amorphous SiO₂ bearing 4.1 OH groups per square nanometer, C atom (in C11H24HfN3; bonded to H, 2 C and Hf; one of 5 alike) of reacted HfCp(NMe2)3 (turned into C11H24HfN3 (with H from the slab, on O)), θ = 0.69 nm⁻² by HSE06 ΔSCF on r²SCAN+rVV10 geometries (remark: not checked against measurements; one small patch, and a learned potential made the glass; the surface is metastable, as it has a lower form; other products may be lower) → C 1s XPS chemical shift vs. C bonded to H, 2 C and Hf in the free HfCp(NMe2)3 molecule 0.24 eV
Ru(EtCp)2 + CH₃CH₂OH thermal ALD of Ru on an Ru(0001) substrate, doses: 10 Pa for 2 s then 100 Pa for 10 s, with 5 s purges by a mean-field microkinetic model on rev-vdW-DF2 (worse than guessing on published processes) (remark: this model missed its lab check; the model has no sink for the precursor's carbon, so any that stays limits growth; no growth of Ru, with solid C favoured; that may be false, as this functional puts deposition too far uphill) → net Ru atom uptake per ALD cycle at 100 °C 0.00 atoms/nm², net Ru atom uptake per ALD cycle at 200 °C 0.00 atoms/nm², net Ru atom uptake per ALD cycle at 300 °C 0.00 atoms/nm², net Ru atom uptake per ALD cycle at 400 °C 0.00 atoms/nm²
dissociation of CFClBrI⁻ into CFClBr⁻ and I in the gas phase by ωB97M-V//ωB97X-D3(BJ) (remark: not checked against measurements) → ΔE_diss(0 K) 1.22 eV
zinc-blende GeSi, P_Si-v_Si associate, an ordered alloy, charge 0, spin 1/2, about C1 symmetry, nucleus: Ge with 3 Si at 2.42 to 2.50 Å, 3.64 Å from the atom with the most spin by PBEsol on HSE06 geometries (remark: the ground state is unsure; the isotropic part lacks core polarization) → isotropic component of the germanium-73 hyperfine tensor -28.8 MHz, ⁷³Ge axial hyperfine parameter b (defined by A∥ = a + 2b) -1.86 MHz
reaction Rh(CH3CH(CH2)CH3)(PF3)2* → Rh(CH3C(CH2)CH3)(PF3)2* + H* on Al/Rh-terminated RhAl(110) by rev-vdW-DF2 (remark: this method missed its lab check; further bonds break past the saddle) → E_a from the adsorbed reactant 0.54 eV
Ta(CH₃O)₃N* → Ta(CH₃O)₂N* + CH₃O* on the N-terminated ε-TaN(101̄1) surface by r²SCAN+rVV10//rev-vdW-DF2 (remark: the same calculation in rev-vdW-DF2 missed its lab check) → E_a from the adsorbed reactant 0.47 eV
the reaction CH3OH* → CH3O* + H* on Mo(110) precovered with 7.1 F per nm², 1.12 nm² cell by harmonic transition-state theory on r²SCAN+rVV10//rev-vdW-DF2 (remark: the same calculation in rev-vdW-DF2 missed its lab check on clean surfaces' barriers; the barrier may be too high, as the path starts above the reactants' lowest state; the layer rearranges into a higher form than its reference, and a lower one may exist; any barrier to entering the layer is left out) → common logarithm of the reaction probability per surface collision from the gas phase at 300 °C, layer blocking not included 0.0
atomic F adsorbed on Al-terminated RuAl(100) precovered with 5.6 CH3 per nm², 1.07 nm² cell by r²SCAN+rVV10//rev-vdW-DF2 (remark: the same calculation in rev-vdW-DF2 missed its lab check on clean surfaces) → adsorption energy (negative values indicate binding) -5.35 eV, adsorption energy penalty vs. the clean surface (positive = weaker binding) 0.36 eV
(Mg, Hf)-codoped w-AlN with Mg on 25% and Hf on 25% of cation sites, single-domain, fully relaxed Al₂₄Mg₁₂Hf₁₂N₄₈ supercell, one special quasi-random structure by r2SCAN (remark: not checked against measurements) → piezoelectric coefficient e33 3.12 C/m², piezoelectric coefficient e31 -0.68 C/m², piezoelectric coefficient e15 -0.23 C/m², piezoelectric stress constant e31,f of a clamped thin film -3.12 C/m²
gas-phase dissociative electron attachment e⁻ + HfCl3(NEtMe) → HfCl2(NEtMe)⁻ + Cl by B2GP-PLYP-D3(BJ)//ωB97X-D3(BJ) (remark: not checked against measurements) → thermodynamic threshold energy at 0 K 4.54 eV
amorphous In-Ga-O with In:Ga = 1:2, O atom (of those within 4 Å) whose 1s level changes most at interstitial H (charge -1) by LAK on r²SCAN geometries (remark: such values missed their lab check; a learned potential made the glass; some sites include a lasting rearrangement of the glass; most sites probably have a lower form) → mean absolute ¹⁷O NQCC (C_Q) of 8 oxygen sites 4.37 MHz, unsigned ¹⁷O QCC (C_Q), min. over 8 sites 2.51 MHz, max abs(C_Q) of ¹⁷O over 8 sites 5.64 MHz, 1σ dispersion in the magnitude of C_Q (e²qQ/h) for ¹⁷O over 8 sites 1.32 MHz
bare W(110), reaction HfCl4 → HfCl3* + Cl* (dissociative adsorption), 1.13 nm² cell by transition-state theory on rev-vdW-DF2//r²SCAN+rVV10 (remark: r2SCAN+rVV10 missed its lab check on barriers; a lower path may exist) → log10(k/s⁻¹) from the adsorbed state at 100 °C 11.0, log10(k/s⁻¹) from the adsorbed state at 200 °C 11.3, log10(k/s⁻¹) from the adsorbed state at 300 °C 11.5, log10(k/s⁻¹) from the adsorbed state at 400 °C 11.6
S at the fcc Cu Σ13(510)[001] STGB, solute coverage 1.02 atoms/nm² by PBEsol (remark: the same calculation in r2SCAN missed its lab check) → min. E_seg, E(most stable segregation site) − E(most stable site in bulk Cu) -0.98 eV
substitutional Ti on Cu sites at the (101)[010] symmetric tilt grain boundary of θ-phase CuAl₂, area per solute atom of 0.92 nm² by RPBE (remark: not checked against measurements; a lower structure of the clean boundary exists) → solute-induced change in the work of separation per solute atom in the Rice-Wang model, lowest-energy site on either fracture surface (negative = embrittling) -0.08 eV
Rh [Fm3̄m, No. 225], interstitial N paired with interstitial O, supercell with 108 lattice sites by PBEsol on rescaled r²SCAN geometries (remark: not checked against measurements) → binding energy of the lowest-energy configuration found (positive = attractive) 0.041 eV
scission of surface-bound NH₂NH into surface-bound NH₂ and NH on the Hf/N termination of HfN(100) by optB88-vdW//rev-vdW-DF2 (remark: not checked against measurements; the program warned about an electronic state) → ΔE_r (each adsorbed species calculated separately) -1.54 eV